{"compound": "low-density amorphous InGaZnO4 (5.24 g/cm³)", "system": "O atom (bonded to 2 Ga and 1 Zn; 3.14 Å from the defect) at interstitial H (charge +1; as a hydroxyl; nearest metals In at 2.6 Å, In at 2.6 Å, In at 2.9 Å, Ga at 3.1 Å and In at 3.1 Å)", "method": "r2SCAN meta-GGA", "remark": "such values missed their lab check; a learned potential made the glass; the sign means little, as η is near 1", "¹⁷O quadrupolar coupling constant C_Q [MHz]": 4.29, "quadrupole asymmetry parameter η": 0.99}
{"compound": "HfF4/α-cristobalite SiO2(101), single-silanol density 4.9 nm⁻²", "system": "not dissociated, surface concentration 0.61E14 cm-2", "method": "r2SCAN+rVV10", "shortest bond from adsorbate Hf to surface O [Å]": 2.36, "shortest donor-H-to-acceptor distance in O-H···F hydrogen bonds from the surface [Å]": 1.68, "largest adsorption-induced change in Hf-F bond length [Å]": 0.083}